DFT results

When an In atom (neighbours O at 2.10, 2.19, 2.20, 2.26 and 2.30 Å; H at 1.80 Å; nearest metal Ga at 3.03 Å; 1.8 Å from the defect) at an O vacancy with one H 2.3 Å away (charge -1; as H on metal; the missing O was bonded to 1 In and 3 Ga; the metals nearest to the vacant site are Ga at 1.6 Å, Ga at 1.7 Å, Ga at 2.3 Å, In at 2.7 Å and Ga at 3.3 Å) in amorphous In-Ga-O with In:Ga = 1:2 is calculated with r²SCAN ΔSCF (remark: not checked against measurements; a learned potential made the glass; metals trap two of the electrons, and in HSE06 such forms are almost never as stable as charge +1; without the cell's charged background, about 0.2 eV higher per unit of positive charge), the core-level In 3d binding-energy shift (relative to its element's mean in the defect-free film) is -0.43 eV. We ran r²SCAN ΔSCF on r²SCAN+rVV10 geometries on a C atom (bonded to F and 2 C; one of 2 alike) of intact adsorbed hexafluorobutadiene on clean p(2×2)-reconstructed Si0.5Ge0.5(100) surface with asymmetric dimers (0.82 nm⁻² coverage) (remark: not checked against measurements; one random arrangement of the alloy; less sure, as electrons probably drifted into a level that the hole pulls down) and found that its core-level C 1s binding-energy shift (relative to C bonded to 2 C and F in gaseous C4F6) is -2.29 eV and its final-state (screening) part of the C 1s shift (relative to C bonded to 2 C and F in gaseous C4F6) is -2.16 eV. We ran LC-ωPBE-D3(BJ)/SMD//B3LYP-D4 on cleavage of Si-C in Si(OH)3-C2H5(aq) under acid hydrolysis by H3O⁺, cluster model of an as-deposited or plasma-exposed low-k dielectric film (extra explicit H2O: 3, etchant: 1 mol/L, mechanism: dissociative) (remark: this method missed its lab check; probably too high, as the hydronium must stay beside the bond) and found that its Gibbs energy barrier at 25 °C (largest rise from the reactants or any minimum reached first) is 173.4 kJ/mol and its log10 of the Eyring rate per bond in s⁻¹ (25 °C, 1 mol/L of etchant) is -17.6. We ran hybrid DFT (HSE06) on the Ti_Hf–Si_Hf pair in baddeleyite-type hafnia (charge +1, spin 1/2, about C1 symmetry, nucleus: O with 3 Hf at 2.07 to 2.18 Å and 1 O at 2.16 Å, 2.16 Å from the atom with the most spin) (remark: a lower, rearranged state exists) and found that its principal ¹⁷O hyperfine value (smallest in size) is 1.61 MHz, its principal ¹⁷O hyperfine value (middle in size) is 2.15 MHz, its principal ¹⁷O hyperfine value (largest in size) is -230 MHz and its core-polarization part of the isotropic ¹⁷O hyperfine coupling is 66.2 MHz. When IrCl(CO)3 adsorbed on Al/Ir-terminated IrAl(110) precovered with 3.9 Al per nm² (1.02 nm² cell) is calculated with optB88-vdW//rev-vdW-DF2 (remark: the same calculation in rev-vdW-DF2 missed its lab check on clean surfaces; an adsorbed state may be short-lived; it may split as it lands; the clean surface was searched harder than the layer), the change in adsorption energy from the clean surface (positive if weaker) is -0.09 eV. We ran optB88-vdW on rev-vdW-DF2 geometries on an ordered monolayer of the thiol C6HF5S (R-SH → RS* + ½ H2, R = pentafluorophenyl) on bare RuAl(110) (3.19 molecules per nm², 2 per cell) (remark: this kind of calculation missed its lab check; r2SCAN+rVV10's magnetism here may be an artefact; such changes were mostly too negative; noisy by about 0.05 eV) and found that its change in work function on coating is 0.31 eV. When rock-salt MgO with 2 Ti for Mg and 2 Mg vacancies per 16 formula units (most stable configuration found, cell and ions fully relaxed, C2/m symmetry) is calculated with r²SCAN+rVV10 (remark: not checked against measurements), the effective coordination number of Ti is 5.7, the largest displacement of Ti from its ideal site is 0.08 Å and the largest displacement of O from its ideal site is 0.24 Å. When a loss peak (mostly the O-H stretch of hydrogen-bonded OH bonded to Si) in the infrared difference spectrum (after less before, reacting groups only, field normal to the surface, 20 cm-1 line width) of the step O-H* + SiMe3(OEt) → O-SiMe2(OEt)* + CH4 on amorphous SiO2 with 4.1 OH per nm² (1.5 nm² cell) is calculated with r²SCAN+rVV10 (remark: such values missed their lab check in r2SCAN+rVV10; one small patch, and a learned potential made the glass; the product may have lower forms), the harmonic wavenumber is 3604 cm-1. When the reaction (MeCp)* + O* → cyclo[C(CH2)CHCHCHCH]* + OH* on Ir(100) is calculated with harmonic transition-state theory on optB88-vdW//rev-vdW-DF2 (remark: the same calculation in rev-vdW-DF2 missed its lab check on barriers; the barrier may be too low, as DFT didn't follow the whole path), the log10 of the forward rate constant in s⁻¹ (200 °C, per site at unit coverages) is 6.0, the log10 of the forward rate constant in s⁻¹ (300 °C, per site at unit coverages) is 7.0, the log10 of the forward rate constant in s⁻¹ (400 °C, per site at unit coverages) is 7.8 and the log10 of the backward rate constant in s⁻¹ (300 °C, per site at unit coverages) is 4.0. When a regular Si-N bond near the interface of Si3N4 on Si(001) (1.7 Å into the amorphous Si3N4 from interface 2, total charge 0, reaction: among the atoms of Si-N + H2, a step that breaks H-H and forms Si-H and N-H) is calculated with DFT (r2SCAN) (remark: one path at one site in one model; a more direct path may be much lower; not checked against measurements), the energy of the transition state relative to the neutral site alone and H2 in the gas is 3.22 eV. We ran hybrid DFT (HSE06) on the Ni_Al defect in aluminum nitride (AlN) (charge 0, spin 3/2, about C3v symmetry, nucleus: Al with 4 N at 1.88 to 1.90 Å, 3.08 Å from the atom with the most spin, mean of 3 alike) (remark: the isotropic part lacks core polarization) and found that its isotropic ²⁷Al hyperfine coupling a is -0.26 MHz and its axial ²⁷Al hyperfine coupling b (A∥ = a + 2b) is 0.61 MHz. We ran PBEsol ΔSCF on r²SCAN+rVV10 geometries on a Ni atom (in C10H10Ni; bonded to 8 C) of reacted NiCp2 (inserted into a surface Si-Si bond) on silicon (100) surface (2×1) whose dimers each carry one hydrogen atom and one OH group, with all the groups on the same side of the row (0.85 nm⁻² coverage) (remark: its lab check passed, but had no case like this; the surface is metastable, as it has a lower form; its calibration, in a metal, may not carry over; other products may be lower; less sure for a transition metal in a compound) and found that its core-level Ni 2p3/2 binding energy (from the vacuum level of the adsorbate-free surface, calibrated to one measured line) is 858.05 eV. When an O atom (bonded to 2 In and 1 Ga; 3.98 Å from the defect) at an O vacancy with one H 3.5 Å away (charge -1; as H on metal; the missing O was bonded to 2 In and 1 Ga; the metals nearest to the vacant site are In at 1.7 Å, In at 1.8 Å, In at 2.1 Å, In at 3.0 Å and In at 3.6 Å) in amorphous indium gallium zinc oxide with an atomic ratio of In:Ga:Zn = 4:1:1 is calculated with HSE06 on r²SCAN geometries (remark: such values missed their lab check; a learned potential made the glass; it may ionize in a larger cell; metals trap two of the electrons, and in HSE06 such forms are almost never as stable as charge +1), the quadrupole coupling C_Q of ¹⁷O is 5.20 MHz. When the TS of the ligand exchange MoO2I2(g) + BCl3(g) → MoO2ClI(g) + BCl2I(g) (singlet pathway, elementary step 2 of 2) is calculated with ωB97X-D3(BJ), the B-I distance (bond that the reaction forms) is 2.19 Å and the B-I Mayer bond order (bond that the reaction forms) is 1.00. When a Zn atom (bonded to 4 O; 3.28 Å from the defect) at interstitial H (charge +1; as a hydroxyl; nearest metals Zn at 2.3 Å, Zn at 2.4 Å, Zn at 2.4 Å, Ga at 2.6 Å and Zn at 3.1 Å) in amorphous Ga-Zn oxide (Ga:Zn = 1:5) is calculated with DFT (r2SCAN) (remark: such values missed their lab check; a learned potential made the glass; includes a lasting rearrangement of the glass), the quadrupole coupling C_Q of ⁶⁷Zn is -5.9 MHz and the field-gradient asymmetry η is 0.88. When Sn diffusion along the coincidence interface of Mo(110) with Ti-terminated TiN(111) (matched at 14:13 surface cells, rotated by 0.8°, TiN strained by 0.2% and -2.7%) is calculated with RPBE (remark: the same calculation in r2SCAN missed its lab check; an idealized interface), the segregation energy from its most stable site in bulk Mo (negative if bound) is -0.70 eV. We ran r²SCAN+rVV10 on the reaction SiH4(g) + H* → SiH3* + H2(g) (exchange with a surface group; the molecule's Si atom gives one of its own H atoms to the leaving group, and takes the surface's) at a surface N adatom on H-covered InN(0001)-2×2 with N adatoms (1.30 nm² cell) and found that its length of the new Si-N bond in the product is 1.66 Å and its length of the new Si-H bond in the product is 1.49 Å. We ran PBE0-D3(BJ)/SMD//B3LYP-D4 on the aqueous cleavage of the Ge-Si bond of Ge(OH)-Si at a corner of a ten-atom cage cut from silicon and capped with H, as on a (111) face, with Si elsewhere (a cluster model of SiGe) by F⁻ (3 additional explicit water molecules, 1 M etchant, associative pathway, not the lowest path found) (remark: this method missed its lab check; ωB97M-V's barriers for Ge and SiGe are far above those from measured etch rates) and found that its Gibbs energy barrier at 25 °C (largest rise from the reactants or any minimum reached first) is 149.5 kJ/mol. When a free-standing (100) slab, 0.84 nm thick, of palladium monosilicide (PdSi) (Pnma) (12-atomic-layer slab, Si-terminated on both sides, unrelaxed spacing of 0.97 Å to the subsurface Pd layer) is calculated with DFT (r2SCAN), the relaxed interlayer spacing (layers 1 and 2 from the top) is 0.882 Å, the relaxed interlayer spacing (layers 2 and 3 from the top) is 0.016 Å and the relaxed interlayer spacing (layers 3 and 4 from the top) is 0.880 Å. We ran DFT (PBEsol) on the m-ZrO2(-111)-supported Ir_4 cluster (bare support) (most stable configuration found, no reaction with the surface) (remark: the same calculation in r2SCAN+rVV10 missed its lab check; rests on an intact structure that is metastable against reacting with the surface) and found that its binding energy per atom against isolated adatoms (positive if bound) is 1.91 eV, its energy to detach one atom as an isolated adatom is 2.69 eV and its energy to split into adsorbed clusters of 2 and 2 atoms is 3.32 eV. When Gd-doped m-Hf0.75Zr0.25O2 (P21/c), 12.5 cat% Gd, with 3.12% compensating O vacancies (no applied stress, one SQS realization with cell contents Hf21Zr7Gd4O62) is calculated with hybrid DFT (HSE06) (remark: not checked against measurements), the mean optical permittivity is 4.23. When the reaction Sn* + 4 F* + 2 SiBr4(g) → Sn vacancy + SnF2Br2(g) + 2 SiFBr3(g) at a top Sn atom (originally bonded to 5 O and 1 F) on SnO2(110) (rutile, fluorinated, F coverage 9.3 nm⁻²) (surface unit cell of 1.29 nm²) is calculated with rev-vdW-DF2//r²SCAN+rVV10 (remark: r2SCAN+rVV10 missed its lab check on which materials etch; sensitive to the slab's thickness), the overall reaction energy per atom removed is 2.56 eV. When an ordered monolayer of the phosphonic acid C12H27O3P (R-PO(OH)2 → RPO3* + H2, R = dodecyl) on bare (111)-oriented copper surface is calculated with BEEF-vdW on rev-vdW-DF2 geometries (remark: not checked against measurements; a small difference, which magnifies errors; at one density or more, the molecules pull a cation off the surface, and may etch it), the reaction energy per added molecule (on going from 4.55 to 5.21 per nm², negative if favourable) is 1.8 eV. When the Vac_Al–C_i pair in titanium trialuminide (Al3Ti) (I4/mmm) (Al(2b) vacancy in the D0₂₂ phase) is calculated with DFT (PBEsol) (remark: not checked against measurements), the formation energy relative to that of C's most stable site (extreme Al-rich limit, where a native defect costs no energy) is 2.22 eV, the formation energy relative to that of C's most stable site (extreme Ti-rich limit, where a native defect costs no energy) is 1.59 eV and the formation energy relative to that of C's most stable site (chemical potentials midway between their two extremes) is 1.91 eV.